Computed values

hafnium zirconate in Pc, C_O–H_i, O position, neighbour shell 1 Hf + 2 Zr averaging 2.11 Å, spin moment 0 μB at q = +3, 1 μB at q = +2, metastable at q = +2
functional: HSE
remark: it has rearranged away from the named sites; one charge is never the lowest (negative U); the carrier changes its orbital on the way; such barriers missed their lab check, and real ones can be far lower
Marcus capture barrier (electron capture at charge +3): 0.00 eV

beta-gallia in C2/m, Sb_Ga, Ga site with O coordination number 6 and average bond distance 2.00 Å, supercell moment 0 μB for charge +2, 1 μB for charge +1
functional: DD-r²SCAN
remark: one charge is never the lowest (negative U); the host also self-traps holes; from an extrapolated curve; such barriers missed their lab check, and real ones can be far lower
Marcus capture barrier (hole capture at charge +1): 1.84 eV

monoclinic zirconium oxide, N_i, net magnetization 1 μB (q = 0), 0 μB (q = -1), metastable geometry for q = 0
functional: DD-r²SCAN
remark: one charge is never the lowest (negative U); the host also self-traps holes; such barriers missed their lab check, and real ones can be far lower
Marcus capture barrier (hole capture at charge -1): 0.28 eV

c-elemental silicon, In_Si–Ni_i, total magnetic moment 0 μB for q = +1 and 1 μB for q = 0
functional: HISS
remark: a lower electronic state was found; such barriers missed their lab check, and real ones can be far lower
Marcus capture barrier (electron capture at charge +1): 2.00 eV
classical capture barrier from the configuration-coordinate curves (hole capture at charge 0): 0.00 eV
Marcus capture barrier (hole capture at charge 0): 0.00 eV